Simulation summary

| formula | case | theory | remark | +2/+1 CTL referenced to the 4H-SiC VBM [eV] | +1/0 CTL referenced to the 4H-SiC VBM [eV] |
|---|---|---|---|---|---|
| O vacancy with added 2 H near the interface of SiO2 on the polar faces of 4H-SiC | a-SiO2, 2.6 Å from interface 1 with the Si-terminated (0001) face of 4H-SiC | HSE | one site in one model; a metastable level; includes a wider rearrangement of the stack; its rebonding leaves an atom further out short of a bond; this method missed its lab check | 1.16 | 0.83 |